Computed values

With DFT (PBE), we obtain for the (010) surface of RhIrO4 (space group Cmmm) (12.9 Å film) a work function of 6.25 eV.